Simulation summary

Task: estimate the transition-state theory on ωB97M-V//r2SCAN+rVV10 result for the reaction O-H* + ZrCl4 → O-ZrCl3* + HCl at a full inhibitor layer of aniline (bound by aniline + OH* → C6H6N* + H2O; 4.2 per nm²), less one molecule per cell, on a-HfO2 (6.7 OH/nm²) (1.19 nm² surface unit cell, gas-phase pressure of 10 Pa) (remark: not checked against measurements; one patch of a glass that a learned potential made; with estimated vibrations).
Answer: base-10 logarithm of the per-site net rate in s⁻¹ at 150 °C, assuming no competing reactions -2.3, base-10 logarithm of the per-site net rate in s⁻¹ at 250 °C, assuming no competing reactions 0.6 and base-10 logarithm of the per-site net rate in s⁻¹ at 350 °C, assuming no competing reactions 2.6

Q: What does transition-state theory on rev-vdW-DF2//r2SCAN+rVV10 give for the reaction [C6H5N]H* + MoO2Cl2 → [C6H5N]MoOCl2(OH)* at a full inhibitor layer of aniline (bound by aniline → C6H6N* + ½ H2; 3.3 per nm²) on clean (10-10) facet of Ru (0.92 nm² surface unit cell, gas-phase pressure of 10 Pa) (remark: not checked against measurements; an unconfirmed saddle; its electronic state is in doubt; r2SCAN+rVV10's magnetism here may be an artefact; the product can fall back, so it assumes a further step that takes 1 s; with estimated vibrations)?
A: The base-10 logarithm of the per-site net rate in s⁻¹ at 250 °C, assuming no competing reactions is -7.0, the base-10 logarithm of the per-site net rate in s⁻¹ at 400 °C, assuming no competing reactions is -8.5 and the base-10 logarithm of the per-site net rate in s⁻¹ at 550 °C, assuming no competing reactions is -9.4.

Task: estimate the transition-state theory on r2SCAN+rVV10 result for the reaction Ru(PhEt)(Et-chd) → Ru(PhEt)* + Et-chd (Ru(PhEt)(Et-chd) = (1-ethyl-1,4-cyclohexadiene)(ethylbenzene)ruthenium) at a full inhibitor layer of (dimethylamino)trimethylsilane (bound by SiMe3(NMe2) + H* → SiC3H9* + C2H7N; 0.7 per nm²) on methylated amorphous SiO2 with 2.8 × 10¹⁴ Si-CH3/cm² and 1.4 × 10¹⁴ OH/cm² (SiOCH model) (1.45 nm² surface unit cell, gas-phase pressure of 10 Pa) (remark: not checked against measurements; crowded by its periodic images; no saddle was found; one patch of a glass that a learned potential made; the products lie above the transition state; the slab may have a lower form; with estimated vibrations).
Answer: base-10 logarithm of the per-site net rate in s⁻¹ at 150 °C, assuming no competing reactions -34.6, base-10 logarithm of the per-site net rate in s⁻¹ at 250 °C, assuming no competing reactions -27.1 and base-10 logarithm of the per-site net rate in s⁻¹ at 350 °C, assuming no competing reactions -22.1

Q: What does transition-state theory on r2SCAN+rVV10 give for the reaction Ru(tmm)(CO)3 → Ru(tmm)(CO)2* + CO* (Ru(tmm)(CO)3 = tricarbonyl(trimethylenemethane)ruthenium) at a full inhibitor layer of phenol (bound by phenol → C6H5O* + ½ H2; 5.6 per nm²), less one molecule per cell, on bare (100) face of TiN (1.78 nm² surface unit cell, gas-phase pressure of 10 Pa) (remark: not checked against measurements; from a constrained structure, not a true saddle; the final products' energy is unknown; with estimated vibrations)?
A: The base-10 logarithm of the per-site net rate in s⁻¹ at 150 °C, assuming no competing reactions is -44.7, the base-10 logarithm of the per-site net rate in s⁻¹ at 250 °C, assuming no competing reactions is -36.6 and the base-10 logarithm of the per-site net rate in s⁻¹ at 350 °C, assuming no competing reactions is -31.1.

Task: estimate the transition-state theory on optB88-vdW//r2SCAN+rVV10 result for the reaction MoOF4 → MoOF3* + F* at a full inhibitor layer of butanethiol (bound by BuSH → C4H9S* + ½ H2; 6.1 per nm²) on clean (110) facet of W (1.48 nm² surface unit cell, gas-phase pressure of 10 Pa) (remark: not checked against measurements; from a constrained structure, not a true saddle; the adsorbed precursor is ionized, so this holds only at about one per cell; the top may be a constrained point on the way into the layer; with estimated vibrations).
Answer: base-10 logarithm of the per-site net rate in s⁻¹ at 250 °C, assuming no competing reactions -8.3, base-10 logarithm of the per-site net rate in s⁻¹ at 400 °C, assuming no competing reactions -6.4 and base-10 logarithm of the per-site net rate in s⁻¹ at 550 °C, assuming no competing reactions -5.2

Task: estimate the transition-state theory on rev-vdW-DF2//r2SCAN+rVV10 result for the reaction [C2H3O2]* + Ru(EtCp)(dmpd) → dmpd* + [C2H3O2]Ru(EtCp)* (Ru(EtCp)(dmpd) = (2,4-dimethylpentadienyl)(ethylcyclopentadienyl)ruthenium) at a full inhibitor layer of acetic acid (bound by AcOH → C2H3O2* + ½ H2; 6.7 per nm²) on clean (111) facet of Cu (1.48 nm² surface unit cell, gas-phase pressure of 10 Pa) (remark: not checked against measurements; a surface atom is drawn up, over an unknown barrier; from a constrained structure, not a true saddle; the final products' energy is unknown; with estimated vibrations).
Answer: base-10 logarithm of the per-site net rate in s⁻¹ at 150 °C, assuming no competing reactions -48.0, base-10 logarithm of the per-site net rate in s⁻¹ at 250 °C, assuming no competing reactions -39.0 and base-10 logarithm of the per-site net rate in s⁻¹ at 350 °C, assuming no competing reactions -32.9